Simulation summary

## P3 S1 Sc4 (Cmmm, #65), +0.8% biaxial strain in the (100) plane
r2SCAN results
density of electronic states g(E) within roughly 0.2 eV on either side of the Fermi level: 0.216 states/eV per atom
energy difference ΔE with respect to the unstrained lattice: 1.653 meV atom⁻¹
average in-plane stress (tensile positive): 1.736 GPa

## Ga1 Pd2 Zr1 (P63/mmc, #194)
PBEsol results
density of electronic states g(E) within roughly 0.2 eV on either side of the Fermi level: 0.599 states/eV per atom

## Cr3 Ni1 (Pm-3n, #223), +1% biaxial strain in the (001) plane
AM05 results
density of electronic states g(E) within roughly 0.2 eV on either side of the Fermi level: 1.457 states/eV per atom
energy difference ΔE with respect to the unstrained lattice: 3.860 meV atom⁻¹
average in-plane stress (tensile positive): 5.537 GPa

## C1 Co3 Ga1 (Pm-3m, #221)
SOGGA results
remark: doubtful: the average over energy may be far from the value at the Fermi level itself, and can even change the other way
density of electronic states g(E) within roughly 0.2 eV on either side of the Fermi level: 0.549 states/eV per atom

## WC-type NbN, +3% shear strain between [11-20] and [1-100]
r2SCAN results
density of electronic states g(E) within roughly 0.2 eV on either side of the Fermi level: 0.079 states/eV per atom
energy difference ΔE with respect to the unstrained lattice: 6.065 meV atom⁻¹
shear stress τ: 6.026 GPa

## Ag2 Ge1 La1 Sb1 (P4/nmm, #129)
SCAN results
remark: doubtful
density of electronic states g(E) within roughly 0.2 eV on either side of the Fermi level: 0.163 states/eV per atom

## Mo5 Nb1 Ta1 Ti1 (I4mm, #107)
PBEsol results
density of electronic states g(E) within roughly 0.2 eV on either side of the Fermi level: 0.635 states/eV per atom

## Al1 Ru9 (P-6m2, #187)
PBEsol results
density of electronic states g(E) within roughly 0.2 eV on either side of the Fermi level: 0.776 states/eV per atom

## Ru3 W1 (Imm2, #44), -1.5% uniaxial strain along [001]
r2SCAN results
density of electronic states g(E) within roughly 0.2 eV on either side of the Fermi level: 0.779 states/eV per atom
average band velocity magnitude at E_F: 4.948 10⁵ m/s
energy difference ΔE with respect to the unstrained lattice: 4.667 meV atom⁻¹
stress along the uniaxial loading direction (positive for tension): -6.888 GPa

## Hf1 Si4 Ta5 (P4/m, #83)
optPBE-vdW results
density of electronic states g(E) within roughly 0.2 eV on either side of the Fermi level: 0.516 states/eV per atom

## Mo1 Pt1 Se3 Te1 (Cm, #8), at 1.5 GPa
TM results
density of electronic states g(E) within roughly 0.2 eV on either side of the Fermi level: 0.670 states/eV per atom

## Ga1 Hf1 Ni1 Pd1 (F-43m, #216)
HSE06 results
density of electronic states g(E) within roughly 0.2 eV on either side of the Fermi level: 0.458 states/eV per atom
average band velocity magnitude at E_F: 5.132 10⁵ m/s

## CsCl-type TaRu
HSE06 results
density of electronic states g(E) within roughly 0.2 eV on either side of the Fermi level: 1.220 states/eV per atom
average band velocity magnitude at E_F: 4.106 10⁵ m/s

## Se6 Tl1 U2 (Immm, #71), +3.6% biaxial strain in the (001) plane
r2SCAN results
density of electronic states g(E) within roughly 0.2 eV on either side of the Fermi level: 0.346 states/eV per atom
spin polarisation of the electronic states near the Fermi level: 55.36 %
max. atomic spin moment m_s: 2.068 Bohr magnetons

## Au1 Bi1 Eu1 (P63/mmc, #194), on the lattice of EuCuBi
PBEsol+SOC results
remark: doubtful: the average over energy may be far from the value at the Fermi level itself, and can even change the other way
density of electronic states g(E) within roughly 0.2 eV on either side of the Fermi level: 1.425 states/eV per atom

## Al3 Cu3 Ru1 (R3m, #160), +1% uniaxial strain along [11-20]
PBEsol results
density of electronic states g(E) within roughly 0.2 eV on either side of the Fermi level: 0.548 states/eV per atom
energy difference ΔE with respect to the unstrained lattice: 0.391 meV atom⁻¹
stress along the uniaxial loading direction (positive for tension): 0.994 GPa